{"compound": "hexagonal Mg5Ga2Al", "space_group": "P63/mmc", "method": "DFT (r2SCAN)", "real part of the dielectric function at 633 nm": -13, "imaginary part of the dielectric function at 633 nm": 49}
{"compound": "C10H10Br2Cl6N2Sn", "space_group": "P21/c", "method": "r²SCAN+rVV10 shifted to the HSE06 gap", "refractive index in the long-wavelength limit": 1.79, "high-frequency relative permittivity": 3.21, "RI at 589 nm": 1.83, "Δn(λ → ∞)": 0.066, "optical anisotropy Δn (589 nm)": 0.069, "reciprocal dispersive power": 24}